Formula & Space group & Case & Theory & d_max from Tb to its first coordination shell [Å] & Relative change in the (100) interplanar spacing [%] \\
\hline
TbCo2Ni3 & Cmmm & -1% biaxial strain in the (100) plane & PBEsol & 3.088 & 0.911 \\